Simulation summary

three-step thermal ALD of iridium on the Ir(111) surface with an Ir(hfacac)(CO)2–O2–H2 pulse sequence, doses: 10 Pa for 2 s then 100 Pa for 10 s then 100 Pa for 10 s, with 5 s purges, hfac: hexafluoroacetylacetonate by a mean-field microkinetic model on rev-vdW-DF2 (worse than guessing on published processes) (remark: this model missed its lab check; the model has no sink for the precursor's carbon, so any that stays limits growth; the precursor may go on decomposing, so the real window may end far lower; the film may be impure) → low-temperature edge of the ALD window for temperatures scanned from 50 to 400 °C 150 °C
NiCl2/NH3 thermal ALD process for Ni on Ni(111), doses: 10 Pa for 2 s then 100 Pa for 10 s, with 5 s purges by a mean-field microkinetic model on rev-vdW-DF2 (worse than guessing on published processes) (remark: this model missed its lab check; growth may be false or begin too cold, as the functionals may put it too far downhill; saturation is unsure, as dense layers rebuild the surface; rests on which adsorbates are assumed to crowd each other; the precursor would condense; near this end, growth may be false, as a reactant would probably just condense) → low-temperature edge of the ALD window for temperatures scanned from 50 to 400 °C 275 °C
Rh growth on Rh(211) by thermal ALD with successive exposures to (1,5-cyclooctadiene)(cyclopentadienyl)rhodium, O3 and H2, doses: 10 Pa for 2 s then 100 Pa for 10 s then 100 Pa for 10 s, with 5 s purges, cod: 1,5-cyclooctadiene by a mean-field microkinetic model on rev-vdW-DF2 (worse than guessing on published processes) (remark: this model missed its lab check; every site acts as a step edge in the model; the precursor already loosens a ligand as it lands; the model has no sink for the precursor's carbon, so any that stays limits growth; saturation is unsure, as dense layers rebuild the surface; the precursor may go on decomposing, so the real window may end far lower; the film may be impure; near this end, the cycles swing, perhaps falsely, and their mean is taken) → low-temperature edge of the ALD window for temperatures scanned from 50 to 400 °C 175 °C
thermal ALD of ruthenium on (10-15)-oriented ruthenium by successive exposures to [Ru(η⁴-2,3-dimethylbutadiene)(CO)3], O2 and H2, doses: 10 Pa for 2 s then 100 Pa for 10 s then 100 Pa for 10 s, with 5 s purges, dmbd: 2,3-dimethylbutadiene by a mean-field microkinetic model on RPBE//rev-vdW-DF2 (worse than guessing on published processes) (remark: this model missed its lab check; every site acts as a step edge in the model; the precursor already loosens a ligand as it lands; the model has no sink for the precursor's carbon, so any that stays limits growth) → low-temperature edge of the ALD window for temperatures scanned from 50 to 400 °C 50 °C
thermal AB-cycle ALD of TiN (A = Ti(C6H6)2, B = (CH3)2NNH2) on N/Ti-terminated TiN(100), doses: 10 Pa for 2 s then 100 Pa for 10 s, with 5 s purges by a mean-field microkinetic model on rev-vdW-DF2 (worse than guessing on published processes) (remark: this model missed its lab check; the model lacks some of a nitride's states, so a lack of growth may be false; growth from the precursor alone may be false; the model has no sink for the precursor's carbon, so any that stays limits growth; the precursor may go on decomposing, so the real window may end far lower) → low-temperature edge of the ALD window for temperatures scanned from 50 to 400 °C 325 °C
thermal ALD of Cu on Cu(111) from Cu(hfac)(vtms), then O3, then H2, doses: 10 Pa for 2 s then 100 Pa for 10 s then 100 Pa for 10 s, with 5 s purges, hfac: hexafluoroacetylacetonate, vtms: vinyltrimethylsilane, SiC5H12 by a mean-field microkinetic model on rev-vdW-DF2 (worse than guessing on published processes) (remark: this model missed its lab check; a ligand's loss in the gas isn't simulated, so a lack of growth or a window may be false; the model has no sink for the precursor's carbon, so any that stays limits growth; saturation is unsure, as dense layers rebuild the surface; rests on which adsorbates are assumed to crowd each other; the precursor may go on decomposing, so the real window may end far lower; the film may be impure) → low-temperature edge of the ALD window for temperatures scanned from 50 to 400 °C 300 °C